Q: What does GGA-PBE give for trigonal ordered Cd0.25Zn0.75O (P3m1)?
A: The lattice constant a is 3.356 Å and the unit cell dimension c is 11.05 Å.